According to HSE06 on r2SCAN geometries, a Ga atom (neighbours O at 1.80, 1.86 and 1.89 Å; nearest metal Ga at 2.92 Å; 1.84 Å from the defect) with the most spin in its sphere at an O vacancy (charge +1; the missing O was bonded to 1 In and 3 Ga; nearest metals Ga at 1.8 Å, Ga at 1.8 Å, Ga at 2.3 Å, In at 2.8 Å and Ga at 3.1 Å) in a-InGaO (In:Ga = 1:2) (remark: not checked against measurements; a learned potential made the glass; this method's Ga and In couplings were 30 to 70% too small in two measured radicals; the isotropic part lacks core polarization; this form is never the stable one in HSE06) has an a$_{iso}$ for ⁶⁹Ga of 2160 MHz, a ⁶⁹Ga hyperfine tensor principal component with the smallest absolute value of 2084 MHz, an intermediate-magnitude principal value of the ⁶⁹Ga hyperfine tensor of 2086 MHz and a principal value of A(⁶⁹Ga) with the largest magnitude of 2308 MHz.

At the LAK on r2SCAN geometries level, a Ga atom (neighbours O at 1.79, 1.83 and 1.85 Å; H at 1.70 Å; nearest metal Ga at 3.00 Å; 1.7 Å from the defect) at an O vacancy holding one H (charge 0; as H on metal; the missing O was bonded to 2 Ga and 1 Zn; nearest metals Ga at 1.6 Å, Ga at 1.9 Å, Zn at 2.5 Å, Zn at 3.0 Å and Zn at 3.3 Å) in a-GaZnO (Ga:Zn = 1:1) (remark: not checked against measurements; a learned potential made the glass; the isotropic part lacks core polarization; this form is never the stable one in HSE06) shows an a$_{iso}$ for ⁶⁹Ga of 193 MHz, a ⁶⁹Ga hyperfine tensor principal component with the smallest absolute value of 174 MHz, an intermediate-magnitude principal value of the ⁶⁹Ga hyperfine tensor of 174 MHz and a principal value of A(⁶⁹Ga) with the largest magnitude of 232 MHz.

At the LAK on r2SCAN geometries level, a Ga atom (neighbours O at 1.83, 1.86 and 1.96 Å; H at 2.20 Å; nearest metal Ga at 3.01 Å; 1.87 Å from the defect) with the most spin in its sphere at an O vacancy holding two H (charge +1; as H2; the missing O was bonded to 3 Ga; nearest metals Ga at 1.9 Å, Ga at 2.4 Å, Ga at 2.8 Å, Ga at 3.0 Å and Ga at 3.2 Å) in amorphous In-Ga-Zn oxide (In:Ga:Zn = 1:4:1) (remark: not checked against measurements; a learned potential made the glass; the isotropic part lacks core polarization; this form is never the stable one in HSE06) shows an a$_{iso}$ for ⁶⁹Ga of 3621 MHz, a ⁶⁹Ga hyperfine tensor principal component with the smallest absolute value of 3534 MHz, an intermediate-magnitude principal value of the ⁶⁹Ga hyperfine tensor of 3535 MHz and a principal value of A(⁶⁹Ga) with the largest magnitude of 3795 MHz.

According to r2SCAN, a Ga atom (neighbours O at 1.78, 1.84, 1.84 and 1.90 Å; nearest metal Zn at 2.82 Å; 3.33 Å from the defect) at interstitial H (charge 0; as H on metal; nearest metals Zn at 1.7 Å, Zn at 1.7 Å, In at 3.0 Å, Ga at 3.3 Å and Zn at 3.7 Å) in amorphous In-Ga-Zn oxide (In:Ga:Zn = 5:1:6) (remark: a learned potential made the glass; the structure isn't a minimum in HSE06; this method's Ga and In couplings were 30 to 70% too small in two measured radicals; the isotropic part lacks core polarization; this form is never the stable one in HSE06) has an a$_{iso}$ for ⁶⁹Ga of -18.5 MHz, a ⁶⁹Ga hyperfine tensor principal component with the smallest absolute value of -17.9 MHz, an intermediate-magnitude principal value of the ⁶⁹Ga hyperfine tensor of -18.4 MHz and a principal value of A(⁶⁹Ga) with the largest magnitude of -19.4 MHz.

At the HSE06 on r2SCAN geometries level, a Ga atom (neighbours O at 1.89, 1.90, 1.93, 1.96 and 1.99 Å; nearest metal Ga at 2.94 Å; 4.72 Å from the defect) at an O vacancy (charge +1; the missing O was bonded to 3 Ga; nearest metals Ga at 1.7 Å, Ga at 1.9 Å, Ga at 2.5 Å, Ga at 3.0 Å and Ga at 3.5 Å) in amorphous Ga$_{2}$O$_{3}$ (remark: not checked against measurements; a learned potential made the glass; this method's Ga and In couplings were 30 to 70% too small in two measured radicals; the isotropic part lacks core polarization; this form is never the stable one in HSE06) shows an a$_{iso}$ for ⁶⁹Ga of 50.7 MHz, a ⁶⁹Ga hyperfine tensor principal component with the smallest absolute value of 47.4 MHz, an intermediate-magnitude principal value of the ⁶⁹Ga hyperfine tensor of 47.9 MHz and a principal value of A(⁶⁹Ga) with the largest magnitude of 56.7 MHz.

At the r2SCAN level, a Ga atom (neighbours O at 1.83, 1.83 and 1.88 Å; nearest metal Ga at 2.64 Å; 4.57 Å from the defect) with the most spin in its sphere at an O vacancy holding one H (charge 0; as H on metal; the missing O was bonded to 1 In and 2 Ga; nearest metals Ga at 1.6 Å, In at 2.1 Å, Ga at 2.4 Å, In at 3.5 Å and Zn at 3.5 Å) in amorphous InGaZnO4 of low density (5.53 g/cm³) (remark: not checked against measurements; a learned potential made the glass; this method's Ga and In couplings were 30 to 70% too small in two measured radicals; the isotropic part lacks core polarization; this form is never the stable one in HSE06) shows an a$_{iso}$ for ⁶⁹Ga of 1327 MHz, a ⁶⁹Ga hyperfine tensor principal component with the smallest absolute value of 1264 MHz, an intermediate-magnitude principal value of the ⁶⁹Ga hyperfine tensor of 1268 MHz and a principal value of A(⁶⁹Ga) with the largest magnitude of 1448 MHz.

According to r2SCAN, a Ga atom (neighbours O at 1.84, 1.84, 1.86 and 1.89 Å; nearest metal Ga at 2.92 Å; 4.32 Å from the defect) at an O vacancy (charge +1; the missing O was bonded to 1 In and 2 Ga; nearest metals Ga at 1.8 Å, In at 2.0 Å, Ga at 2.5 Å, Ga at 3.4 Å and Ga at 3.5 Å) in a-InGaO (In:Ga = 1:5) (remark: not checked against measurements; a learned potential made the glass; this method's Ga and In couplings were 30 to 70% too small in two measured radicals; the isotropic part lacks core polarization) has an a$_{iso}$ for ⁶⁹Ga of 112 MHz, a ⁶⁹Ga hyperfine tensor principal component with the smallest absolute value of 109 MHz, an intermediate-magnitude principal value of the ⁶⁹Ga hyperfine tensor of 109 MHz and a principal value of A(⁶⁹Ga) with the largest magnitude of 119 MHz.

According to HSE06 on r2SCAN geometries, a Ga atom (neighbours O at 1.83, 1.88 and 1.90 Å; H at 1.54 Å; nearest metal Ga at 2.94 Å; 1.54 Å from the defect) at an O vacancy holding one H (charge 0; as H on metal; the missing O was bonded to 2 Ga and 1 Zn; nearest metals Ga at 1.8 Å, Ga at 2.1 Å, Zn at 2.4 Å, Ga at 3.6 Å and Ga at 3.6 Å) in amorphous Ga-Zn oxide (Ga:Zn = 2:1) (remark: not checked against measurements; a learned potential made the glass; it may ionize in a larger cell; this method's Ga and In couplings were 30 to 70% too small in two measured radicals; the isotropic part lacks core polarization; this form is never the stable one in HSE06) has an a$_{iso}$ for ⁶⁹Ga of 168 MHz, a ⁶⁹Ga hyperfine tensor principal component with the smallest absolute value of 159 MHz, an intermediate-magnitude principal value of the ⁶⁹Ga hyperfine tensor of 160 MHz and a principal value of A(⁶⁹Ga) with the largest magnitude of 185 MHz.